{"formula": "bulk HfF4", "sg": "C2/c", "case": "etch reaction HfF4(s) + 4 HCOOH(g) → Hf(HCOO)4(g) + 4 HF(g)", "xc": "r2SCAN+rVV10", "overall reaction energy per atom removed [eV]": 3.32}
{"formula": "fluorinated α-Al2O3(0001) with 15.3 F/nm²", "case": "reaction Al* + 3 F* + 2 CH4(g) → Al vacancy + AlF(CH3)2(g) + 2 HF(g) at a top Al atom (originally bonded to 3 O and 3 F), 1.37 nm² surface cell", "xc": "HSE06-D3(BJ)//r2SCAN+rVV10", "remark": "r2SCAN+rVV10 missed its lab check on which materials etch", "overall reaction energy per atom removed [eV]": 8.14}
{"formula": "NiCl2(10-14) with a single NiCl2 unit added", "case": "reaction Ni* + 2 Cl* + PMe3(g) → NiCl2(PMe3)(g) at the added Ni atom (originally bonded to 4 Cl), 1.44 nm² surface cell", "xc": "RPBE//r2SCAN+rVV10", "remark": "not checked against measurements; a structure isn't fully relaxed; another spin state is close in energy; its electronic state is in doubt", "overall reaction energy per atom removed [eV]": -1.15}
{"formula": "bulk AlF3 crystal", "sg": "R-3c", "case": "etch reaction AlF3(s) + 3 NH3(g) → Al(NH2)3(g) + 3 HF(g)", "xc": "RPBE//r2SCAN+rVV10", "remark": "only r2SCAN+rVV10 has a lab check's verdict", "overall reaction energy per atom removed [eV]": 4.82}
{"formula": "amorphous HfO2 with 6.7 F per nm²", "case": "reaction Hf* + 4 F* + H2(g) → Hf vacancy + HfHF3(g) + HF(g) at a top Hf atom (originally bonded to 5 F and 1 O), 1.19 nm² cell", "xc": "ωB97M-V//r2SCAN+rVV10", "remark": "r2SCAN+rVV10 missed its lab check on which materials etch; one patch of a glass that a learned potential made; the surface is metastable, as it has a lower form", "overall reaction energy per atom removed [eV]": 6.49}
{"formula": "GaF3(01-12) (6-fold coordinated site)", "case": "reaction Ga* + 3 F* + 3 Al(CH3)3(g) → Ga vacancy + Ga(CH3)3(g) + 3 AlF(CH3)2(g) at a top Ga atom (originally bonded to 6 F), 2.01 nm² surface cell", "xc": "r2SCAN+rVV10", "remark": "this method missed its lab check on which materials etch", "overall reaction energy per atom removed [eV]": 1.19}
{"formula": "amorphous HfF4 model", "case": "reaction Hf* + 4 F* + 2 Sn(acac)2(g) → Hf vacancy + HfF2(acac)2(g) + 2 SnF(acac)(g) at a top Hf atom (originally bonded to 6 F), 1.39 nm² surface cell", "xc": "HSE06-D3(BJ)//r2SCAN+rVV10", "remark": "r2SCAN+rVV10 missed its lab check on which materials etch; one site of one small amorphous model", "overall reaction energy per atom removed [eV]": 1.71}
{"formula": "bulk MgCl2 crystal", "sg": "R-3m", "case": "etch reaction MgCl2(s) + 2 HBr(g) → MgBr2(g) + 2 HCl(g)", "xc": "rev-vdW-DF2//r2SCAN+rVV10", "remark": "only r2SCAN+rVV10 has a lab check's verdict", "overall reaction energy per atom removed [eV]": 2.26}
{"formula": "(010) YF3", "case": "reaction Y* + 3 F* + pyridine(g) → Y vacancy + YF3(py)(g) (py = pyridine) at a top Y atom (originally bonded to 8 F), 1.66 nm² surface cell", "xc": "HSE06-D3(BJ)//r2SCAN+rVV10", "remark": "not checked against measurements", "overall reaction energy per atom removed [eV]": 4.51}
{"formula": "(0001) LaF3", "case": "reaction La* + 3 F* + 3 SiI4(g) → La vacancy + LaI3(g) + 3 SiFI3(g) at a top La atom (originally bonded to 9 F), 1.33 nm² surface cell", "xc": "HSE06-D3(BJ)//r2SCAN+rVV10", "remark": "r2SCAN+rVV10 missed its lab check on which materials etch", "overall reaction energy per atom removed [eV]": 4.66}
{"formula": "ScF3(100) at its fivefold site", "case": "reaction Sc* + 3 F* + Al(CH3)3(g) → Sc vacancy + ScF2(CH3)(g) + AlF(CH3)2(g) at a top Sc atom (originally bonded to 5 F), 1.62 nm² surface cell", "xc": "r2SCAN+rVV10", "remark": "this method missed its lab check on which materials etch; the vacancy's form may be peculiar to r2SCAN+rVV10", "overall reaction energy per atom removed [eV]": 5.90}
{"formula": "β-ZrF4(100) slab with one ZrF4 unit added", "case": "reaction Zr* + 4 F* + PMe3(g) → ZrF4(PMe3)(g) at the added Zr atom (originally bonded to 6 F), 1.54 nm² surface cell", "xc": "ωB97M-V//r2SCAN+rVV10", "remark": "not checked against measurements", "overall reaction energy per atom removed [eV]": 1.18}
{"formula": "(01-12) InF3", "case": "reaction In* + 3 F* + 3 H2(g) → In vacancy + InH3(g) + 3 HF(g) at a top In atom (originally bonded to 6 F), 1.17 nm² surface cell", "xc": "HSE06-D3(BJ)//r2SCAN+rVV10", "remark": "r2SCAN+rVV10 missed its lab check on which materials etch", "overall reaction energy per atom removed [eV]": 5.66}
{"formula": "fluorinated bixbyite In2O3(111), with 3.4 F per nm²", "case": "reaction In* + 3 F* + SiI4(g) → In vacancy + InF2I(g) + SiFI3(g) at a top In atom (originally bonded to 3 O and 3 F), 1.78 nm² cell", "xc": "r2SCAN+rVV10", "remark": "this method missed its lab check on which materials etch", "overall reaction energy per atom removed [eV]": 5.02}
{"formula": "fluorinated wurtzite ZnO(10-10), with 11.9 F per nm²", "case": "reaction Zn* + 2 F* + Htfac(g) → Zn vacancy + ZnF(tfac)(g) + HF(g) (tfac = trifluoroacetylacetonate) at a top Zn atom (originally bonded to 4 F and 1 O), 1.34 nm² cell", "xc": "rev-vdW-DF2//r2SCAN+rVV10", "remark": "r2SCAN+rVV10 missed its lab check on which materials etch; the surface is metastable, as it has a lower form", "overall reaction energy per atom removed [eV]": 1.88}
{"formula": "(10-14) CoCl2", "case": "reaction Co* + 2 Cl* + Hhfac(g) → Co vacancy + CoCl(hfac)(g) + HCl(g) at a top Co atom (originally bonded to 5 Cl), 1.49 nm² surface cell", "xc": "HSE06-D3(BJ)//r2SCAN+rVV10", "remark": "r2SCAN+rVV10 missed its lab check on which materials etch", "overall reaction energy per atom removed [eV]": 2.76}
{"formula": "(111) CaF2", "case": "reaction Ca* + 2 F* + SiCl4(g) → Ca vacancy + CaFCl(g) + SiFCl3(g) at a top Ca atom (originally bonded to 7 F), 1.52 nm² surface cell", "xc": "RPBE//r2SCAN+rVV10", "remark": "r2SCAN+rVV10 missed its lab check on which materials etch", "overall reaction energy per atom removed [eV]": 4.09}
{"formula": "fluorinated β-Ga2O3(010), with 11.6 F per nm²", "case": "reaction Ga* + 3 F* + CH4(g) → Ga vacancy + GaF2(CH3)(g) + HF(g) at a top Ga atom (originally bonded to 3 F and 2 O), 1.37 nm² cell", "xc": "RPBE//r2SCAN+rVV10", "remark": "r2SCAN+rVV10 missed its lab check on which materials etch; the surface is metastable, as it has a lower form", "overall reaction energy per atom removed [eV]": 2.71}
{"formula": "(111) surface of iridium with one adatom", "case": "reaction Ir* + 2 HCl(g) + 2 PMe3(g) → IrCl2(PMe3)2(g) + H2(g) at the added Ir atom (originally bonded to 3 Ir), 1.59 nm² surface cell", "xc": "r2SCAN+rVV10", "remark": "not checked against measurements", "overall reaction energy per atom removed [eV]": -3.46}
{"formula": "MgF2(110)", "case": "reaction Mg* + 2 F* + 2 HBr(g) → Mg vacancy + MgBr2(g) + 2 HF(g) at a top Mg atom (originally bonded to 5 F), 1.58 nm² cell", "xc": "rev-vdW-DF2//r2SCAN+rVV10", "remark": "r2SCAN+rVV10 missed its lab check on which materials etch", "overall reaction energy per atom removed [eV]": 4.99}